Calculated properties

When B on Be's site next to B on Be's site in wurtzite BeO (P63mc) (charge -2) is calculated with DFT (r2SCAN) (remark: such values missed their lab check, which had only other elements), the Be 1s binding energy shift relative to defect-free bulk in the initial-state approximation (single atom 1.9 Å from the defect centre) is -2.40 eV, the Be 1s binding energy shift relative to defect-free bulk in the initial-state approximation (single atom 2.0 Å from the defect centre) is -0.46 eV, the Be 1s binding energy shift relative to defect-free bulk in the initial-state approximation (single atom 2.3 Å from the defect centre) is -0.99 eV, the Be 1s binding energy shift relative to defect-free bulk in the initial-state approximation (single atom 3.1 Å from the defect centre) is -1.09 eV, the Be 1s binding energy shift relative to defect-free bulk in the initial-state approximation (single atom 3.2 Å from the defect centre) is -0.50 eV and the Be 1s binding energy shift relative to defect-free bulk in the initial-state approximation (single atom 3.3 Å from the defect centre) is -1.67 eV.